Calculated properties

Q: What does vdW-DF2 give for aluminum-site zinc (ZnAl) (site 2 of 4) in TiCo2Ni3Al4 (P4mm) (12.5% Zn)?
A: The density of electronic states g(E) within roughly 0.4 eV on either side of the Fermi level is 0.631 states/eV per atom, the DOS spin polarization near EF is 3.50 %, the total spin magnetic moment of the cell is 0.778 μB and the largest atomic spin magnetic moment is 0.261 μB.

Task: estimate the r2SCAN meta-GGA result for oxygen-site fluorine (FO) (site 2 of 3) in Sr2Sb2O7 (Imma) (1 in 28).
Answer: lattice parameter along the a axis 7.503 Å, unit-cell edge length b 10.48 Å, c lattice constant 7.749 Å, average distance from the dopant atom to the nearest neighboring atom 2.349 Å and atomic volume change ΔΩ/Ω0 1.490 %

Task: estimate the HSE06 hybrid DFT result for InGa4Al2P7 (R3m).
Answer: calculated widest band gap in the vicinity of the Fermi level 1.929 eV and calculated electronic gap between occupied and empty levels 1.929 eV

Q: What does r²SCAN+rVV10 give for a neutral chromium vacancy (VCr) in MnCr2TeO8 (Cmmm) (24-atom cell) (remark: not the ground state; doubtful: the average over energy may be far from the value at the Fermi level itself, and can even change the other way)?
A: The DOS spin polarization near EF is 95.73 %.

Task: estimate the DFT (PBEsol) result for a (100)-oriented surface of Au3AgSn2 (Cmcm) (12.0 Å film).
Answer: density of electronic states g(E) within roughly 0.2 eV on either side of the Fermi level 0.316 states/eV per atom

Q: What does MS0 give for In8PAs3Sb4 (Cm)?
A: The calculated electronic gap between occupied and empty levels is 0.000 eV.

Task: estimate the r2SCAN meta-GGA result for NbVAu (Cmmm).
Answer: calculated VBM–CBM gap 0.0 eV

Task: estimate the HISS result for a neutral Al-on-Zr antisite in Sc2ZrAl6 (P6/mmm) (54-atom cell).
Answer: density of electronic states g(E) within roughly 0.4 eV on either side of the Fermi level 0.270 states/eV per atom